DFT results

SrHfN₂ (space group R3̄m), in the CaHfN₂ lattice; DFT-PBEsol; lowest optical phonon at the zone centre (negative if imaginary) 136.2 cm⁻¹